the water-solvated [TiO(C3H2O4)(H2O)3] complex (distorted octahedral, singlet, ligand bound by 2 carboxyl O; ligand, in any protonation state: malonate) was studied in ωB97M-V/SMD//B3LYP-D4 with no outer waters, where its Ti–O(carboxy) WBI equals 0.56, its Ti–oxo Wiberg bond index equals 1.99, its smallest Ti–O(water) Wiberg bond index (WBI) equals 0.12 and its maximum titanium–water bond order (Wiberg) equals 0.33.
the water-solvated [Ti(C3H6NO2)(OH)3(H2O)] complex (distorted octahedral, singlet, ligand bound by 1 amine N and 1 carboxyl O; ligand, in any protonation state: β-alaninate) was studied in ωB97M-V/SMD//B3LYP-D4 with no outer waters, where its Ti–O(carboxy) WBI equals 0.50, its Wiberg bond index between Ti and the amine N of the ligand equals 0.34, its lowest Ti–OH Wiberg bond index equals 0.92, its max Wiberg BO for Ti–hydroxo bonds equals 0.97 and its Wiberg bond order between Ti and coordinated water equals 0.22.